HSE06 (partly with r2SCAN force constants) + T-matrix and Boltzmann transport predicts that P on the Zn site in rhombohedral ZnInGaO4 [R3m, No. 160] (ordered model, charge +3, no free-carrier scattering, 1e20 defects/cm³) (remark: the same calculation in r2SCAN missed its lab check on dopants that give free carriers; the real, disordered material conducts heat much less well) has a mean phonon-defect scattering rate from the mass change alone (1.5 THz) of 0.13 ns⁻¹.